Calculated properties

According to PBEsol+D3(BJ), BaCa$_5$Si$_2$O$_2$ in #44 (remark: doubtful: it includes the strain energy of another functional's geometry) has a ΔE$_{mix}$ vs. Imma Ca$_3$SiO and Imma Ba$_3$SiO of 65.03 meV/atom.